Calculated properties

## hexagonal TiWCAs in P63mc, hexagonal
PBEsol results
formation enthalpy: -0.58 eV per atom

## triclinic Ag4Zn2SnGeS8 in P1, triclinic
PET-OMat-S (machine-learned potential) results
formation enthalpy: -0.40 eV per atom

## triclinic CuAg3In2 intermetallic in P1, triclinic
r2SCAN+rVV10 results
formation enthalpy: 0.01 eV per atom

## rhombohedral LiIrSSe in R3m, rhombohedral
r²SCAN results
formation enthalpy: -0.63 eV per atom

## tetragonal WTi5C3N3 in P4mm, tetragonal
PBEsol results
formation enthalpy: -1.25 eV per atom

## monoclinic barium strontium calcium fluoride Ba3Sr2CaF6 in C2/m, monoclinic
AM05 results
remark: doubtful: it includes the strain energy of another functional's geometry
formation enthalpy: -2.84 eV per atom

## orthorhombic calcium oxide CaO2 in Cmcm, orthorhombic
PBEsol results
formation enthalpy: -2.00 eV per atom
experimental value: CaO2 (I4/mmm): formation enthalpy -659.4 kJ/mol (298 K)

## monoclinic Rb2Li2Cd2SeS3 in C2, monoclinic
r²SCAN results
formation enthalpy: -1.25 eV per atom

## tetragonal PtCu4 intermetallic in I4/m, tetragonal
HSE06 results
formation enthalpy: -0.13 eV per atom

## Ag2Al2Se3Te in C2
r²SCAN results
formation enthalpy: -0.66 eV per atom

## tetragonal ZrTiAg2Cu2In2 in P-4m2, tetragonal
HSE06 results
formation enthalpy: -0.11 eV per atom

## hexagonal Ru3Ni intermetallic in P-6m2, hexagonal
r²SCAN results
formation enthalpy: 0.09 eV per atom

## SrCaZr2O6 in Imm2
MACE-MPA-0 (machine-learned potential) results
formation enthalpy: -3.39 eV per atom

## rhombohedral NaBiSSe in R3m, rhombohedral
PET-OMAD-S (machine-learned potential) results
formation enthalpy: -0.75 eV per atom

## monoclinic indium gallium telluride In5GaTe4 in C2/m, monoclinic
LDA results
formation enthalpy: -0.25 eV per atom

## tetragonal Nb5Au intermetallic in P4/mmm, tetragonal
HSE06 results
formation enthalpy: -0.04 eV per atom

## tetragonal gold aluminum sulfide AuAlS2 in I-42d, tetragonal
r²SCAN results
formation enthalpy: -0.73 eV per atom

## Ti2Nb2SeS in Imma
vdW-DF3-opt2 results
formation enthalpy: -0.89 eV per atom

## tetragonal Cd5S2Se2Te in I-4m2, tetragonal
r2SCAN+D3(BJ) results
formation enthalpy: -0.72 eV per atom

## Ba2CaSnTe4 in P2/m
LDA results
formation enthalpy: -1.34 eV per atom

## Rb2TeCl2Br4 in I4/m
PBEsol results
formation enthalpy: -1.25 eV per atom

## orthorhombic indium copper antimonide InCuSb2 in Cmmm, orthorhombic
HSE06 results
remark: doubtful: it includes the strain energy of another functional's geometry
formation enthalpy: 0.09 eV per atom

## tetragonal molybdenum gallium germanide Mo4GaGe in P4/mmm, tetragonal
HSE06 results
remark: doubtful: it includes the strain energy of another functional's geometry
formation enthalpy: -0.04 eV per atom

## rhombohedral lead tin sulfide Pb3SnS4 in R-3m, rhombohedral
HSE06 results
formation enthalpy: -0.51 eV per atom

## rhombohedral Ag2In3Al3 intermetallic in R32, rhombohedral
HSE06 results
remark: doubtful: it relaxed to a cell whose proportions differ from the given one's by over 8%
formation enthalpy: 0.15 eV per atom

## rhombohedral Y2SeH4 in R-3m, rhombohedral
RPA@r2SCAN results
formation enthalpy: -1.12 eV per atom

## hexagonal Mo4ZnSiC2 in P-6m2, hexagonal
HSE06 results
formation enthalpy: -0.10 eV per atom

## Rb2ZnF6 in Fm-3m
PBEsol results
formation enthalpy: -2.01 eV per atom

## monoclinic Sn4SSe2Te in C2/m, monoclinic
PBEsol results
formation enthalpy: -0.40 eV per atom

## cubic TaRuCoZn intermetallic in F-43m, cubic
OFR2 results
formation enthalpy: -0.30 eV per atom

## TaCuSn in P63/mmc
HSE06 results
formation enthalpy: 0.12 eV per atom

## trigonal hafnium niobium bismuth phosphide Hf3NbBi2P2 in P3m1, trigonal
PBEsol results
formation enthalpy: -0.78 eV per atom